DFT results

r2SCAN+rVV10//rev-vdW-DF2 run on elementary step CH3C(O)O* + O* → CH2C(O)O* + OH* on Ir(100) (remark: the same calculation in rev-vdW-DF2 missed its lab check; the barrier may be too low, as DFT didn't follow the whole path; a lower minimum lies just before the saddle) finished: ΔE‡ from the separately adsorbed reactants = 1.23 eV